Calculated properties

1. WSSe [P-3m1], sheet, 3 layers: optB88-vdW (remark: doubtful) electron affinity 4.54 eV
2. HfOTe [P3m1], (11-20) surface, 5.3 Å film: optB88-vdW electron affinity 4.27 eV
3. GeAsSe, neutral Se vacancy in a sheet, 24-atom cell: PBEsol (remark: doubtful) electron affinity 4.37 eV
4. AlAs (110) surface, 4.0 Å film: HSE06@PBE electron affinity 3.40 eV; vs experimental value: AlAs (F-43m): electron affinity 3.5 eV (approximate value)
5. MgWO₄ (110) surface [I4₁/amd], 4.8 Å film: SCAN electron affinity 3.75 eV
6. HfO₂, (001) film, about 8 Å thick, with Se for the outermost O: HSE06 electron affinity 4.53 eV
7. PbSnO₂ (11-20) surface [R3m], 3.8 Å film: PBE electron affinity 2.44 eV
8. CdZn₄STe₄ (100) surface [Imm2], 4.3 Å film: PBE electron affinity 3.24 eV
9. AlBN₂ (11-20) surface [P3m1], 10.0 Å film: PBEsol electron affinity 2.47 eV
10. wurtzite ZnO [P63mc], (10-10) surface, 8.5 Å film: LDA electron affinity 5.07 eV; vs experimental value: electron affinity 4.6 eV (single crystal, (10-10) face, sputtered and annealed, extrapolated to time zero after annealing, ARUPS)
11. GeSb₂Te₄ [R3m], sheet, 2 layers: LAK (remark: doubtful) electron affinity 4.02 eV
12. InGaP₂ (11-20) surface [P3m1], 4.0 Å film: PBEsol electron affinity 3.85 eV
13. MoSSe [P-3m1], sheet, 1 layer: PBE0@PBE (remark: doubtful) electron affinity 3.66 eV
14. GaBP₂ (11-20) surface [P3m1], 7.0 Å film: HSE06@PBE electron affinity 3.88 eV
15. Zn6SeTe5 [C2], (100) surface, 12.7 Å film: r2SCAN electron affinity 3.34 eV
16. ZnTe (110) surface, 6.4 Å film: PBEsol electron affinity 3.77 eV; vs experimental value: ZnTe (cubic, F-43m): electron affinity 3.53 eV (298 K)
17. HfS3, sheet: HSE06 electron affinity 4.55 eV
18. SnO [Pbcm], sheet, 2 layers: rev-vdW-DF2 electron affinity 3.23 eV; vs experimental value: SnO (P4/nmm): electron affinity 3.8 eV (printed film about 4 nm thick, UPS)
19. AuHO2 [Pmn21], sheet, 3 layers: rVV10 (remark: doubtful) electron affinity 5.57 eV
20. In₂Ga₂AlP₅ (11-20) surface [R3m], 6.0 Å film: revPBE+D3(BJ) electron affinity 4.74 eV
21. ZrO2, (100) film, about 8 Å thick: LDA electron affinity 4.14 eV
22. BiSb₃Te₆, neutral V_Te (site 1 of 6) in a sheet, 20-atom cell: PBEsol (remark: doubtful) electron affinity 4.37 eV
23. Ga2O3, (100) film, about 12 Å thick, with In for the outermost Ga: LDA electron affinity 4.98 eV
24. InGaS₃ (001) surface [C2/m], 7.0 Å film: HSE06@PBE (remark: doubtful: a label or description may not fit the structure that was computed) electron affinity 3.87 eV
25. rock salt PbTe (001) surface [Fm-3m], 13.1 Å film: RPBE electron affinity 3.34 eV; vs experimental value: PbTe (cubic, Fm-3m): electron affinity 4.6 eV (298 K)
26. Ga₂AlSbAs₂ (010) surface [Imm2], 8.3 Å film: PBEsol electron affinity 4.10 eV
27. Y₂ScInN₄ (11-20) surface [R-3m], 5.0 Å film: HSEsol electron affinity 2.55 eV
28. SnGeSe₂ (11-20) surface [R3m], 6.2 Å film: optB88-vdW electron affinity 4.33 eV
29. In₂TeSe [R3m], sheet, 2 layers: HSE06@PBE (remark: doubtful) electron affinity 4.07 eV
30. CsGeBr₂Cl (010) surface [Cm], 12.0 Å film: BLYP electron affinity 2.93 eV
31. GeTe (10-10) surface [P6₃/mmc], 7.4 Å film: PBEsol electron affinity 4.20 eV; vs experimental value: GeTe (R3m): electron affinity 4.2 eV (2e+20 carriers per cm³, from Al-Al2O3-GeTe junction, tunnelling)
32. GaAl₃Sb₄ (11-20) surface [R3m], 4.4 Å film: PBEsol electron affinity 3.79 eV